DFT results

compound  system  functional  remark  initial-state Cu 2p binding-energy shift from the perfect crystal (mean over 2 atoms 1.8 Å from the defect's centre) [eV]  initial-state Cu 2p binding-energy shift from the perfect crystal (one atom 2.4 Å from the defect's centre) [eV]  initial-state Cu 2p binding-energy shift from the perfect crystal (one atom 3.3 Å from the defect's centre) [eV]  initial-state Cu 2p binding-energy shift from the perfect crystal (one atom 3.4 Å from the defect's centre, the lower in value of 2 sorts there) [eV]  initial-state Cu 2p binding-energy shift from the perfect crystal (one atom 3.4 Å from the defect's centre, the higher in value of 2 sorts there) [eV]  initial-state Cu 2p binding-energy shift from the perfect crystal (one atom 3.5 Å from the defect's centre) [eV]
cuprite Cu₂O  Cl–Zn complex (Cl(O)–Zn(Cu)), charge state 0  r²SCAN  such values missed their lab check, which had only other elements  -0.29  -0.59  0.14  0.13  0.47  0.53